Within r2SCAN, Sn$_{5}$AgAs$_{4}$ (I4/mmm) is found to have a computed band-gap energy of 0.00 eV.

Within r2SCAN, Cu$_{3}$IrMg$_{2}$ (R-3m) is found to have an unscreened plasma energy of the conduction electrons of 4.69 eV, a lowest bare plasma energy over all polarisations of 4.37 eV, an energy of the lowest plasmon mode of 12.10 eV, a LSPR quality factor −ε′/ε″ (λ = 633 nm) of 0.15, a total solar absorptance of an opaque surface of 37 % and a visible light transmission (VLT) through a 10 nm film of 20 %.